Simulation summary

We ran RPBE ΔSCF on r2SCAN+rVV10 geometries on a surface Cu atom (bonded to 2 H and 9 Cu; 0.1 Å above the adsorbate-free surface's top heavy atom) beside the adsorbed product of the step SiH2* → SiH* + H* (earlier: SiH4 dissociates at its bond to H, then the fragment gives H to the face) on bare Cu(111) surface (adsorbate coverage of 1.14 per nm²) (remark: its lab check passed, but had no case like this; the product may have lower forms) and found that its Cu 2p3/2 binding energy (referenced to the Fermi level, calibrated to one measured line) is 932.85 eV and its copper 2p3/2 core-electron binding energy shift (ΔCEBE) from the same level in the substrate is 0.04 eV.